First-principles data

r2SCAN run on amorphous 1:2:1 indium-gallium-zinc oxide, 13 O atoms (those within 4 Å of the defect) at interstitial H (charge -1; as H on metal; nearest metals Zn at 1.6 Å, Zn at 1.8 Å, Zn at 2.9 Å, In at 3.3 Å and Ga at 3.5 Å) (remark: not checked against measurements; a learned potential made the glass; usually not the lowest form at this charge; includes a lasting rearrangement of the glass; without the cell's charged background, about 0.2 eV higher per unit of positive charge) finished: average initial-state O 1s core-level binding energy shift relative to the same atoms in the defect-free structure = 0.00 eV
r2SCAN run on amorphous indium zinc oxide with an atomic In:Zn ratio of 2:1, 12 O atoms (those within 4 Å of the defect) at interstitial H (charge -1; as H on metal; nearest metals In at 1.8 Å, In at 1.8 Å, In at 3.2 Å, In at 3.5 Å and In at 3.6 Å) (remark: not checked against measurements; a learned potential made the glass; usually not the lowest form at this charge; includes a lasting rearrangement of the glass; without the cell's charged background, about 0.2 eV higher per unit of positive charge) finished: average initial-state O 1s core-level binding energy shift relative to the same atoms in the defect-free structure = -0.11 eV